Calculated properties

SnSSe [P3m1], sheet, 5-layer-thick film
functional: DFT (LDA)
directional harmonic mean hole mass ⟨1/mh*⟩⁻¹: 0.467 mₑ

Mo2NbTaO11 [R3m]
functional: PBE+D3(BJ)
remark: doubtful
directional harmonic mean hole mass ⟨1/mh*⟩⁻¹: 2.335 mₑ

MoWTe4 [Cm], sheet, 2-layer-thick film
functional: GLLB-SC
directional harmonic mean hole mass ⟨1/mh*⟩⁻¹: 0.542 mₑ

Al4P2AsSb [R3m]
functional: DFT (PBE)
directional harmonic mean hole mass ⟨1/mh*⟩⁻¹: 0.267 mₑ
Voigt–Reuss–Hill shear modulus: 39.04 GPa
Young's modulus E in the Hill approximation: 98.19 GPa
c11: 125.6 GPa
c12: 40.44 GPa

GaMg2AgSe2S2 [Pmn2_1]
functional: DFT (PBEsol)
directional harmonic mean hole mass ⟨1/mh*⟩⁻¹: 0.923 mₑ
ΔH_mix relative to AgMg2GaS4 (Pmn21) and AgMg2GaSe4 (Pmn21): -0.585 meV atom⁻¹

Bi2Sb2Se3Te3 [Cm]
functional: r2SCAN+D3(BJ)-ATM
directional harmonic mean hole mass ⟨1/mh*⟩⁻¹: 0.275 mₑ

Zn2Cd3S3Se2 [R3m]
functional: DFT (PBE)
directional harmonic mean hole mass ⟨1/mh*⟩⁻¹: 0.271 mₑ

In2AlGaS6 [R3]
functional: DFT (PBEsol)
directional harmonic mean hole mass ⟨1/mh*⟩⁻¹: 0.627 mₑ
ΔH_mix relative to InGaS3 (R3c) and InAlS3 (R3c): 1.811 meV atom⁻¹

GaSc3In2N6 [Cm]
functional: DFT (PBEsol)
remark: doubtful
directional harmonic mean hole mass ⟨1/mh*⟩⁻¹: 2.232 mₑ

Sn2ZrHfS8 [C222]
functional: DFT (PBE)
remark: doubtful
directional harmonic mean hole mass ⟨1/mh*⟩⁻¹: 1.112 mₑ

ScIn3O6 [Cm]
functional: SCAN
remark: doubtful
directional harmonic mean hole mass ⟨1/mh*⟩⁻¹: 1.954 mₑ

WMoO6 [Cmm2]
functional: DFT (PBE)
remark: doubtful
directional harmonic mean hole mass ⟨1/mh*⟩⁻¹: 1.648 mₑ

tetragonal zirconium oxide
functional: DFT (r2SCAN)
remark: doubtful
directional harmonic mean hole mass ⟨1/mh*⟩⁻¹: 1.573 mₑ

Sn2P2IBr [Cm]
functional: rev-vdW-DF2
remark: doubtful
directional harmonic mean hole mass ⟨1/mh*⟩⁻¹: 0.604 mₑ

InScY2N4 [R-3m]
functional: DFT (PBE)
directional harmonic mean hole mass ⟨1/mh*⟩⁻¹: 0.561 mₑ
Voigt–Reuss–Hill shear modulus: 100.3 GPa
Young's modulus E in the Hill approximation: 250.8 GPa
c11: 326.0 GPa
c12: 98.71 GPa

Sc3Li2NaN3Cl3 [Cm]
functional: DFT (PBEsol)
remark: doubtful
directional harmonic mean hole mass ⟨1/mh*⟩⁻¹: 4.714 mₑ

zinc tin trioxide [C2/m]
functional: DFT (r2SCAN)
remark: doubtful
directional harmonic mean hole mass ⟨1/mh*⟩⁻¹: 9.079 mₑ

KPd2O3 [R-3m]
functional: DFT (PBE)
remark: doubtful
directional harmonic mean hole mass ⟨1/mh*⟩⁻¹: 1.157 mₑ

3R-molybdenum(IV) sulfide, sheet, 1L
functional: PBE+D3(BJ)
directional harmonic mean hole mass ⟨1/mh*⟩⁻¹: 0.577 mₑ

WMo3Se2Te6 [Pmm2]
functional: GLLB-SC
directional harmonic mean hole mass ⟨1/mh*⟩⁻¹: 0.704 mₑ

Mg2CdZnO4 [P3m1]
functional: DFT (r2SCAN)
directional harmonic mean hole mass ⟨1/mh*⟩⁻¹: 1.262 mₑ
Voigt–Reuss–Hill shear modulus: 36.86 GPa
Young's modulus E in the Hill approximation: 100.5 GPa
c11: 171.1 GPa
c12: 95.48 GPa

HgMgS2 [R3m]
functional: GLLB-SC
directional harmonic mean hole mass ⟨1/mh*⟩⁻¹: 0.406 mₑ

BiSbSeTe2 [Pm], sheet, 2-layer-thick film
functional: rev-vdW-DF2
remark: doubtful
directional harmonic mean hole mass ⟨1/mh*⟩⁻¹: 0.647 mₑ

Sn2GeZnO4 [Pm]
functional: rVV10
directional harmonic mean hole mass ⟨1/mh*⟩⁻¹: 0.704 mₑ

RuTiO3 [R3c]
functional: DFT (PBE)
directional harmonic mean hole mass ⟨1/mh*⟩⁻¹: 0.833 mₑ

ZrHfP2Cl2 [Pm], sheet, 1L
functional: DFT (PBE)
remark: doubtful
directional harmonic mean hole mass ⟨1/mh*⟩⁻¹: 2.364 mₑ

In3AlGaN5 [Cm]
functional: DFT (PBEsol)
directional harmonic mean hole mass ⟨1/mh*⟩⁻¹: 0.170 mₑ
ΔH_mix relative to In3Ga2N5 (Cm) and In3Al2N5 (Cm): 0.691 meV atom⁻¹

MgCdZnTe3 [P3m1]
functional: DFT (PBE)
directional harmonic mean hole mass ⟨1/mh*⟩⁻¹: 0.233 mₑ
Voigt–Reuss–Hill shear modulus: 14.83 GPa
Young's modulus E in the Hill approximation: 39.18 GPa
c11: 59.27 GPa
c12: 26.21 GPa

calcite calcium carbonate
functional: DFT (PBEsol)
directional harmonic mean hole mass ⟨1/mh*⟩⁻¹: 2.457 mₑ

HfNiSi [F-43m]
functional: RPBE
directional harmonic mean hole mass ⟨1/mh*⟩⁻¹: 0.682 mₑ

PtSnS2Se2 [Pm]
functional: PBE+D3(BJ)
remark: doubtful: the gap is so narrow that the bands may be inverted
directional harmonic mean hole mass ⟨1/mh*⟩⁻¹: 0.295 mₑ

CaHfO2F2 [R3m]
functional: DFT (LDA)
remark: doubtful
directional harmonic mean hole mass ⟨1/mh*⟩⁻¹: 2.491 mₑ